PBEsol on r2SCAN+rVV10 geometries gives a freestanding ($\bar{1}$11)-oriented monoclinic Hf$_{0.5}$Zr$_{0.5}$O$_2$ (P21/c) thin film with a thickness of 5 cation layers (alternating Hf/Zr layers, coverage of 6 H$_2$O per 44 Å² surface cell on each side) (remark: not checked against measurements) an energy relative to the bulk monoclinic (P21/c) phase and free H2O at 0 K of -283.3 meV per cation.